Computed values

PBEsol run on Sr2TiRuO6 (I4/m), +0.8% biaxial strain in the (001) plane (remark: doubtful) finished: lattice strain perpendicular to the (001) planes = -0.479 %
PET-OMAD-S (machine-learned potential) run on GeSb2Se2Te2, isolated sheet (remark: doubtful: it includes the strain energy of another functional's geometry) finished: formation energy per atom = -0.2 eV atom⁻¹
EAM (force field) run on L11 PdPt (R-3m), under +3% shear between [11-20] and [0001] finished: ΔE vs. the undeformed cell = 2.304 meV/atom, shear stress = 1.655 GPa
PBEsol run on Cu3Au-type PtNi3 finished: magnetic moment per atom = 0.6 μB/atom [lab value: saturation moment per atom 0.38 μB (Cu3Au type (L1_2), ordered, annealed, ordered; extrapolated to 0 K)]
PBEsol run on kalsilite (KAlSiO4) (P63), -3% equibiaxial strain in (11-20), other strain components zero finished: CBM effective mass = 0.49 m_0
PBEsol run on HfZr3O8 (P1) finished: average volume per atom = 12 Å³/atom
PBE run on Cd2SSe (R3m) finished: average volume per atom = 28 Å³/atom
LDA run on SnSi2O6 (C2), ε_[100] = -2%, uniaxial finished: ΔE vs. the undeformed cell = 0.693 meV/atom, uniaxial stress (+ tensile, − compressive) = -0.621 GPa
PBEsol run on Ba2Ag2PSb (P-6m2) finished: average volume per atom = 28 Å³/atom
PBEsol run on CdAlInTe4 (I-4) finished: calculated direct gap Eg,dir = 1.200 eV
PET-MAD-S 1.6 (machine-learned potential) run on Ag6InBi (Pmm2) finished: average volume per atom = 20 Å³/atom
PBE+U run on TiBiFe2O6 (R3) (remark: not the ground state) finished: highest spin moment of any atom = 4.138 μ_B